Calculated properties

Compound & Symmetry & Case & Theory & Remark & Result \\
\hline
TiN & Fm-3m & Al migration by the vacancy mechanism, on Ti's site, paired with a vacancy of Ti & r²SCAN & not checked against measurements & solute–vacancy binding energy (positive = attractive) 0.13 eV \\
Al3Nb & I4/mmm & antisite disorder, D022 structure, long-range order parameter 0.00, where 1 is ordered and 0 random & r2SCAN on PBEsol geometries & a cell changed shape, which a film might not allow & approximate Al share of the projected DOS at the Fermi level 21 %; approximate Nb share of the projected DOS at the Fermi level 79 % \\
yttrium- and gadolinium-doped Pca2_1 ZrO$_2$ with the two dopants on 6.25% and 6.25% of the cation sites respectively and 3.12% of the O sites vacant for charge compensation & - & stress-free, one Zr$_{28}$Y$_2$Gd$_2$O$_{62}$ SQS, monodomain, 1 = long axis, 3 = polarization direction with fluorite as the nonpolar reference & GGA-PBEsol & not checked against measurements; a more distorted form of the stress-free polar phase is lower & elastic stiffness coefficient c44 (Voigt notation) 66 GPa; elastic stiffness coefficient c55 (Voigt notation) 64 GPa; elastic stiffness coefficient c66 (Voigt notation) 94 GPa \\
H-covered 4H-SiC(0001) with bilayer steps & - & reaction H* + H* → H2(g) (recombinative desorption) at an atom of a step's edge and the lower terrace's nearest (C-H and Si-H), 2.62 nm² cell & transition-state theory on HSE06-D3(BJ)//r2SCAN+rVV10 & r2SCAN+rVV10 missed its lab check on barriers & lg(k/s⁻¹) at 1100 °C 0.6; lg(k/s⁻¹) at 1350 °C 2.9; lg(k/s⁻¹) at 1600 °C 4.5 \\